{"compound": "dinickel boride", "space_group": "I4/mcm, No. 140", "system": "uniaxial [001] strain of +2.4%, laterally clamped", "method": "AM05", "electronic density of states near the Fermi level (within about 0.2 eV) [states/eV per atom]": 0.607}
{"compound": "intermetallic NbTaW", "space_group": "Imma, No. 74", "method": "DFT-r2SCAN", "remark": "without LO-TO splitting", "highest optical phonon frequency at Γ [cm-1]": 286}
{"compound": "Al3NAs2", "space_group": "I-4m2, No. 119", "system": "(001) biaxial strain, ε = +4.5%", "method": "DFT-HSE06", "computed smallest direct gap [eV]": 1.621}
{"compound": "SrAu2MgGe (strontium gold magnesium germanide)", "space_group": "Imm2, No. 44", "method": "r2SCAN+SOC", "computed bandgap [eV]": 0.00}
{"compound": "Li2GeSe2Te", "space_group": "Imm2, No. 44", "method": "GAM", "cell volume per atom [Å^3/atom]": 27.8}
{"compound": "ZrTi2Ag3Zn3In3", "space_group": "Cmm2", "method": "SOGGA", "computed bandgap [eV]": 0.00}
{"compound": "MgHgS2 (magnesium mercury sulfide)", "space_group": "P3m1, No. 156", "system": "uniaxial [1-100] strain of +2.25%, laterally clamped", "method": "DFT-PBEsol", "remark": "without LO-TO splitting", "highest optical phonon frequency at Γ [cm-1]": 340}
{"compound": "AgCu2AsS4", "space_group": "I-42m", "method": "rev-vdW-DF2", "cell volume per atom [Å^3/atom]": 20.1}
{"compound": "LuVSe4", "space_group": "I41/a", "method": "DFT (LDA)", "cell volume per atom [Å^3/atom]": 22.7}
{"compound": "NiSiP", "space_group": "F-43m, No. 216", "method": "DFT-r2SCAN", "lowest ω_opt(Γ) (< 0 if imaginary) [cm-1]": 225.4}
{"compound": "V2MnIr3", "space_group": "P4/mmm", "method": "MGGAC", "magnetization M [μB per atom]": 1.26}
{"compound": "Cu2GaAlO4 (copper gallium aluminum oxide)", "space_group": "I-4, No. 82", "method": "DFT-PBEsol", "highest zone-center phonon frequency of the computed cell [cm-1]": 713.4}